DFT results

* triclinic Ba<sub>2</sub>Cu(AsO<sub>4</sub>)<sub>2</sub> (P-1): r2SCAN+U net magnetic moment μ 0.0 μ_B/atom
* orthorhombic Y<sub>2</sub>AgAl (Pmma): r2SCAN ε<sub>2</sub>^inter(3 eV) 12, ε<sub>2</sub>^inter(5 eV) 4.9
* rhombohedral Cr<sub>2</sub>O<sub>3</sub> (R-3): r2SCAN+U heat of formation -2.3 eV per atom [experimental value: Cr2O3 (R-3c): formation enthalpy -1140 kJ/mol]
* La2NiSb (Pnma): r2SCAN+rVV10 elastic stiffness constant C<sub>44</sub> 36.8 GPa, elastic stiffness constant C<sub>55</sub> 29.7 GPa, elastic stiffness constant C<sub>66</sub> 37.6 GPa
* orthorhombic Sr<sub>3</sub>Sn<sub>2</sub>O<sub>7</sub> (Cmcm): r2SCAN m*<sub>DOS</sub> (electrons) 0.43 mₑ, N<sub>c</sub> at 300 K 7e+18 cm⁻³, energy offset of the second conduction band from the first 1.74 eV, hole mass 5.8 mₑ, hole DOS mass m<sub>dh</sub> 11 mₑ, hole effective density of states (Nv) at 300 K 8.7e+20 cm⁻³
* rhombohedral CaNi(CO<sub>3</sub>)<sub>2</sub> (R-3): r2SCAN+U conduction-band effective mass 5.00 mₑ
* CeRh2P2 (P4/nmm): r2SCAN avg. Bader charge (Ce) 1.59 e, avg. Bader charge (Rh) -0.38 e, avg. Bader charge (P) -0.42 e
* orthorhombic Y<sub>2</sub>Ir<sub>3</sub>Si<sub>5</sub> (Ibam): r2SCAN (remark: metallic, and in good metals electrons carry most of the heat) K/G 2.43, longitudinal acoustic velocity 5.51 km s⁻¹, S-wave velocity V<sub>S</sub> 2.84 km s⁻¹, Debye velocity 3.18 km s⁻¹, θ<sub>Debye</sub> 372 K, minimum lattice thermal conductivity 0.96 W/(m·K)
* Rh2Pt8Ag (C2/m): r2SCAN ρλ along the worst axis 10.8 ×10⁻¹⁶ Ω m², current spin polarization 24 %
* monoclinic LaNI (C2/m): r2SCAN+rVV10 in-plane electron effective mass 1.1 mₑ, m*<sub>DOS</sub> (electrons) 2.9 mₑ, N<sub>c</sub> at 300 K 1.3e+20 cm⁻³, energy offset of the second conduction band from the first 1.20 eV, hole mass 0.88 mₑ, intralayer hole effective mass 0.60 mₑ
* orthorhombic Sc<sub>3</sub>PN (Cmcm): r2SCAN elastic stiffness constant C<sub>44</sub> 91.2 GPa, elastic stiffness constant C<sub>55</sub> 99.7 GPa, elastic stiffness constant C<sub>66</sub> 101 GPa
* monoclinic FeCuZn<sub>3</sub> (P2<sub>1</sub>/m): r2SCAN Drude plasma frequency 3.91 eV, rms Fermi velocity ⟨v_F²⟩^(1/2) 4.72 ×10⁵ m/s, ρλ 16.5 ×10⁻¹⁶ Ω m², ω<sub>p</sub>,min 2.80 eV, maximum plasma frequency 5.31 eV, ρ × λ (best axis) 9.62 ×10⁻¹⁶ Ω m²
* orthorhombic Na<sub>2</sub>ErWO<sub>4</sub>(PO<sub>4</sub>) (Ibca): r2SCAN splitting of the top two valence bands 0.00 eV
* orthorhombic Ti<sub>3</sub>Ru<sub>4</sub>Ge (Pmmm): r2SCAN electric field gradient V<sub>zz</sub> at Ge 5.74 ×10²¹ V/m², quadrupole asymmetry parameter for germanium 0.07, magnitude of the Ge quadrupole coupling constant 27.2 MHz, maximum germanium nuclear quadrupole resonance (NQR) frequency 4.53 MHz
* tetragonal BaZnAsF (P4/nmm): r2SCAN + SOC valence-band spin-splitting energy 0.00 meV, valence-band linear Rashba/Dresselhaus spin-splitting coefficient 0.00 eV Å, spin-orbit-induced spin splitting in the conduction band 0.00 meV, linear spin-splitting coefficient of the conduction band 0.00 eV Å
* hexagonal CaLaGe (P-62m): r2SCAN (remark: metallic, and in good metals electrons carry most of the heat) K/G 1.52, longitudinal acoustic velocity 4.35 km s⁻¹, S-wave velocity V<sub>S</sub> 2.57 km s⁻¹, Debye velocity 2.85 km s⁻¹, θ<sub>Debye</sub> 276 K, minimum lattice thermal conductivity 0.56 W/(m·K)